When the aqueous cleavage of the Mo-O bond of MoO2(OH)-OMoO2OH (a cluster model of MoO3) by acid hydrolysis with H3O⁺ (3 further explicit waters, etchant at 1 mol/L, hydrolysis) is calculated with ωB97M-V/C-PCM//B3LYP-D4 (remark: this method missed its lab check; the metal has fewer neighbors than in many solids, so may react far more easily than its film; the metal may hold too few waters; ωB97M-V's barriers on metals are below measured ones; forms with a further bridge, which can be much lower, were left out), the effective activation Gibbs energy at 25 °C (maximum rise above the lowest preceding minimum, reactants included) is 34.8 kJ/mol and the decadic logarithm of the Eyring–Polanyi rate per bond in s⁻¹ at 25 °C with etchant at 1 mol dm⁻³ is 6.7.
We ran DLPNO-CCSD(T)/CBS//B3LYP-D4 plus ωB97M-V/SMD solvation on Ge-Si bond breaking by acid hydrolysis (H3O⁺, aqueous) in the GeH2(OH)-SiH3 cluster model of SiGe (3 additional explicit waters, etchant concentration 1 mol/L, associative mechanism, alternative to the lowest-energy path located) (remark: this method missed its lab check; rough, as a constrained structure stands in for a saddle; probably too high, as the hydronium must stay beside the bond; ωB97M-V's barriers for Ge and SiGe are far above those from measured etch rates) and found that its effective activation Gibbs energy at 25 °C (maximum rise above the lowest preceding minimum, reactants included) is 216.3 kJ/mol.
When the aqueous oxidation of the Ge-Te bond of GeH2(OH)-TeGeH3 (a cluster model of GeTe) by Br2 (3 further explicit waters, etchant at 1 mol/L, multistep oxidation) is calculated with ωB97M-V/C-PCM//B3LYP-D4 (remark: this method missed its lab check), the effective activation Gibbs energy at 25 °C (maximum rise above the lowest preceding minimum, reactants included) is 35.2 kJ/mol and the decadic logarithm of the Eyring–Polanyi rate per bond in s⁻¹ at 25 °C with etchant at 1 mol dm⁻³ is 6.6.
We ran r2SCAN-D4/SMD//B3LYP-D4 on NH3-assisted hydrolysis of the Si–N bond in the silicon oxynitride cluster model Si(OSiH3)3-NHSiH3 in aqueous solution (1 M etchant, 3 more waters treated explicitly, associative channel) (remark: this method missed its lab check; ωB97M-V's Si-N barriers are far below those from measured etch rates) and found that its effective activation Gibbs energy at 25 °C (maximum rise above the lowest preceding minimum, reactants included) is 49.9 kJ/mol and its decadic logarithm of the Eyring–Polanyi rate per bond in s⁻¹ at 25 °C with etchant at 1 mol dm⁻³ is 4.1.